Simulation summary

Compound & Space group & Functional & Remark & Spin-summed Fermi surface area [Å⁻²] & Average carrier speed at the Fermi level [×10⁵ m/s] & N(EF) [states/(eV atom)] \\
\hline
anti-NiAs-type RhB & - & TASK & not checked against measurements & 16.7 & 9.28 & 0.119 \\
Heusler ZnNi2Ge & - & r2SCAN & not checked against measurements & 42.6 & 7.10 & 0.440 \\
δ-Pd2Al3 & P-3m1 & r2SCAN & not checked against measurements & 21.0 & 10.4 & 0.219 \\
β-ZrSi & - & PBEsol & not checked against measurements & 13.5 & 6.17 & 0.250 \\